DFT results

Calculations on AlRe<sub>4</sub>W [F-43m, cubic] with hybrid DFT (HSE06) yield a calculated band gap of 0.00 eV.
Calculations on Al<sub>3</sub>CuCo<sub>3</sub> [R3m, rhombohedral] ([0001] axis strained uniaxially by +1.5%) with EAM (force field) (remark: doubtful: it relaxed to a cell whose proportions differ from the given one's by over 8%) yield an energy relative to the unstrained structure of 1.253 meV/atom and an axial stress under uniaxial loading (tensile positive) of 1.940 GPa.
Calculations on InFeMn<sub>6</sub>O<sub>2</sub> [Fm-3m, cubic] (-3.6% equibiaxial strain in (001), other strain components zero) with hybrid DFT (HSE06) yield a total magnetic moment per atom of 2.59 μB/atom.
With DFT (PBEsol), we obtain for HgCuAgGeSe<sub>4</sub> [Aem2, orthorhombic] a volume per atom of 24.5 A^3/atom.
Calculations on KLu2NbO6 [P21/c] with DFT (PBEsol) yield a v<sub>t</sub> (polycrystal) of 2.803 km s⁻¹ and a θ<sub>D</sub>^el of 389.6 K.
Calculations on Tl<sub>2</sub>Co [Fddd, orthorhombic] with DFT (r2SCAN) yield a density of states within about 0.4 eV of the Fermi energy of 0.596 states/eV per atom, a spin polarization ratio near the Fermi energy of -34.49 % and a maximum spin magnetic moment on a single atom of 1.779 μB.
Calculations on Cd<sub>2</sub>PtY<sub>3</sub> [P-3m1, trigonal] with HSEsol yield a calculated band gap of 0.00 eV.
Calculations on InCr [Fd-3m, cubic] with hybrid DFT (HSE06) yield a total magnetic moment per atom of 0.00 μB/atom.
With DFT (PBEsol), we obtain for ordered GaAs<sub>0.875</sub>Sb<sub>0.125</sub> [R3, rhombohedral] a volume per atom of 21.6 A^3/atom.
Calculations on Lu<sub>2</sub>AsO<sub>2</sub> [I4/mmm, tetragonal] with hybrid DFT (HSE06) yield a softest optical mode frequency at q = 0 (negative if unstable) of 55.50 cm^-1.
With DFT (r2SCAN), we obtain for TiMnO4 [P21/c] a m<sub>h</sub>* (harmonic average over directions) of 2.005 m_0 and a maximum spin magnetic moment on a single atom of 2.744 μB.
Calculations on CdHg2Zn2Se5 [R3m] (on the lattice of CdHg2Zn2S5) with hybrid DFT (HSE06) yield a calculated band gap of 0.95 eV.
Calculations on In<sub>2</sub>GaFe<sub>3</sub> [P4/mmm, tetragonal] with DFT (r2SCAN) (remark: doubtful: it relaxed to a cell whose proportions differ from the given one's by over 8%) yield a formation energy of 0.24 eV per atom.
Calculations on HfAg<sub>3</sub>F<sub>7</sub> [Cm, monoclinic] ([100] axis strained uniaxially by -2.4%) with DFT (PBEsol) yield an energy relative to the unstrained structure of 1.065 meV/atom and an axial stress under uniaxial loading (tensile positive) of -1.025 GPa.
With DFT (PBEsol), we obtain for Ti<sub>3</sub>CrC<sub>2</sub>N<sub>2</sub> [P-6m2, hexagonal] a density of states within about 0.2 eV of the Fermi energy of 0.607 states/eV per atom, a spin polarization ratio near the Fermi energy of 20.98 % and a maximum spin magnetic moment on a single atom of 0.327 μB.
Calculations on InCuHf [P-62m, hexagonal] (+1.5% (0001) biaxial strain) with hybrid DFT (HSE06) yield a calculated band gap of 0.00 eV.
Calculations on MgCd3Se2Te2 [Cmm2] with PBEsol+U yield an electron effective mass m* of 0.08 m_0.
Calculations on Al<sub>5</sub>Cu<sub>2</sub>Ni<sub>2</sub>Rh [P4mm, tetragonal] (-1% (001) biaxial strain) with hybrid DFT (HSE06) yield a density of states within about 0.2 eV of the Fermi energy of 0.216 states/eV per atom.
With DFT (r2SCAN), we obtain for Ti5Sn [Cmmm] a bulk modulus B<sub>0</sub> of 118 GPa.
With LDA+SOC, we obtain for AlCoCuMn [F-43m, cubic] a total magnetic moment per atom of 0.98 μB/atom.
Calculations on AlRhRuTi [F-43m, cubic] with DFT-LDA yield a bulk modulus B<sub>0</sub> of 242 GPa.
With hybrid DFT (HSE06), we obtain for HfBi<sub>12</sub>O<sub>20</sub> [I23, cubic] (+2.4% (001) biaxial strain) a calculated band gap of 3.41 eV.
Calculations on In3Al2As2Sb3 [Cm] with hybrid DFT (HSE06) yield a volume per atom of 29.9 A^3/atom.
Calculations on ScCuNiGe2 [I-4m2] (on the lattice of YCuNiGe2) with DFT-LDA yield a density of states within about 0.2 eV of the Fermi energy of 0.429 states/eV per atom.
Calculations on VWCd<sub>2</sub>N<sub>4</sub> [P-6m2, hexagonal] (lattice fixed to that of Cd<sub>2</sub>WMoN<sub>4</sub>) with DFT (PBEsol) yield a total magnetic moment per atom of 0.07 μB/atom.
With r²SCAN+D3(BJ), we obtain for C<sub>9</sub>H<sub>5</sub>N [P-1, triclinic] an a-axis length of 3.761 angstrom, a b of 8.776 angstrom, a c-axis lattice parameter of 10.18 angstrom, a ρ of 1.300 g/cm3, a mean nearest-neighbor separation of 1.147 angstrom and a d<sub>min</sub>(C–first shell) of 1.081 angstrom.
Calculations on Cs3CrO8 [I-42m] with SevenNet-0+D3(BJ) (machine-learned potential) yield a softest optical mode frequency at q = 0 (negative if unstable) of 47.08 cm^-1.
With hybrid DFT (HSE06), we obtain for AuMo<sub>3</sub> [Pm-3n, cubic] (remark: doubtful: it includes the strain energy of another functional's geometry) a formation energy of 0.26 eV per atom.
Calculations on AlAgPtRh [F-43m, cubic] (at 10 gigapascals) with r²SCAN+SOC yield a volume per atom of 14.4 A^3/atom.
Experimentally, HgTe (zincblende, F-43m) has a density of 8.2 g/cm³. Calculations on HgTe [P63/mmc] with DFT (PBEsol) yield a ρ of 8.106 g/cm3.
Calculations on La<sub>4</sub>GePTe<sub>2</sub> [Imma, orthorhombic] (Imma-type order, 46% pairs of dissimilar atoms) with hybrid DFT (HSE06) (remark: doubtful: it includes the strain energy of another functional's geometry) yield a ΔE vs. P2/m order of 2.246 meV/atom.
Calculations on Ni<sub>9</sub>Fe<sub>2</sub>As [P4/mmm, tetragonal] (at 2.5 gigapascals) with DFT (PBEsol) yield a total magnetic moment per atom of 0.84 μB/atom.